Simulation summary

KAs4O6I (P6/mmm) by r2SCAN+rVV10 -> calculated energy gap 3.03 eV
MgCd2TeO6 (R3) by DD-r2SCANH with spin-orbit coupling -> calculated energy gap 4.30 eV
AuAsTe (Pca21) by HSE06 hybrid DFT -> calculated energy gap 0.82 eV
InSCl (P21/m) by HSE06 hybrid DFT -> calculated energy gap 2.63 eV